Calculated properties

Calculations on gaseous SiCl2(OEt) (name: dichloro(ethoxo)silicon) with ωB97M-V without VV10//ωB97X-D3(BJ) (remark: not checked against measurements) yield a mean static electronic polarizability volume α′ of 12.6 Å^3.
Calculations on gaseous AlCl3(NHMe2) (name: trichloro(dimethylamine)aluminium) with ωB97M-V without VV10//ωB97X-D3(BJ) (remark: not checked against measurements) yield a mean static electronic polarizability volume α′ of 14.5 Å^3.
Calculations on gaseous Ti(SiCl3)Cl3 (name: trichloro(trichlorosilyl)titanium) with ωB97M-V without VV10//ωB97X-D3(BJ) (remark: not checked against measurements) yield a mean static electronic polarizability volume α′ of 21.8 Å^3.
Calculations on gaseous CoCp (name: (cyclopentadienyl)cobalt) with ωB97M-V without VV10//ωB97X-D3(BJ) (remark: not checked against measurements) yield a mean static electronic polarizability volume α′ of 11.5 Å^3.
With ωB97M-V without VV10//ωB97X-D3(BJ), we obtain for gaseous PbBr (name: lead monobromide) (remark: not checked against measurements) a mean static electronic polarizability volume α′ of 11.8 Å^3.
Calculations on gaseous Hf(OtBu)2 (name: bis(tert-butoxo)hafnium) with ωB97M-V without VV10//ωB97X-D3(BJ) (remark: not checked against measurements) yield a mean static electronic polarizability volume α′ of 27.1 Å^3.
With ωB97M-V without VV10//ωB97X-D3(BJ), we obtain for gaseous TiCl2(OEt) (name: dichloro(ethoxo)titanium) (remark: not checked against measurements) a mean static electronic polarizability volume α′ of 14.0 Å^3.
With ωB97M-V without VV10//ωB97X-D3(BJ), we obtain for gaseous ZnCl(OiPr) (name: chloro(isopropoxo)zinc) (remark: not checked against measurements) a mean static electronic polarizability volume α′ of 11.8 Å^3.
With ωB97M-V without VV10//ωB97X-D3(BJ), we obtain for gaseous SbCl2(NCO) (name: dichloro(isocyanato)antimony) (remark: not checked against measurements) a mean static electronic polarizability volume α′ of 12.9 Å^3.
With ωB97M-V without VV10//ωB97X-D3(BJ), we obtain for gaseous SiMe2(OiPr) (name: isopropoxodimethylsilicon) (remark: not checked against measurements) a mean static electronic polarizability volume α′ of 15.0 Å^3.
Calculations on gaseous GaCl3(C2H4) (name: trichloro(ethylene)gallium) with ωB97M-V without VV10//ωB97X-D3(BJ) (remark: not checked against measurements) yield a mean static electronic polarizability volume α′ of 14.1 Å^3.
With ωB97M-V without VV10//ωB97X-D3(BJ), we obtain for gaseous AuMe(N2) (name: (dinitrogen)(methyl)gold) (remark: not checked against measurements) a mean static electronic polarizability volume α′ of 9.23 Å^3.
With ωB97M-V without VV10//ωB97X-D3(BJ), we obtain for gaseous InMeEt (name: ethyl(methyl)indium) (remark: not checked against measurements) a mean static electronic polarizability volume α′ of 13.5 Å^3.
With ωB97M-V without VV10//ωB97X-D3(BJ), we obtain for gaseous TaCl3(OtBu) (name: (tert-butoxo)trichlorotantalum) (remark: not checked against measurements) a mean static electronic polarizability volume α′ of 20.9 Å^3.
Calculations on gaseous SiF (name: fluorosilylidyne radical) with ωB97M-V without VV10//ωB97X-D3(BJ) (remark: not checked against measurements) yield a mean static electronic polarizability volume α′ of 5.77 Å^3.
Calculations on gaseous ZrF(NMe2) (name: (dimethylamido)fluorozirconium) with ωB97M-V without VV10//ωB97X-D3(BJ) (remark: not checked against measurements; a ground state's spin is unsure) yield a mean static electronic polarizability volume α′ of 17.1 Å^3.